Task: estimate the DFT-PBE result for Sb incorporated on the Te sublattice in a sheet of molybdenum ditelluride (x_Sb = 7.14%).
Answer: thickness excluding van der Waals radii 3.806 Å, mean distance between the dopant and its 3 nearest neighbours 2.788 Å and ΔA_atom/A_atom -0.898 %

Task: estimate the DFT-PBEsol result for tetragonal RhNiAs(100) surface (space group P4/nmm) (film 8.9 angstroms in thickness).
Answer: electron work function 4.96 eV